| Crystal | Space group | System | Method | Se vacancy formation energy E_vac at the surface [eV] |
|---|---|---|---|---|
| Sr2La2Se5 | P-3m1, trigonal | element: Se | r2SCAN+rVV10 | 4.27 |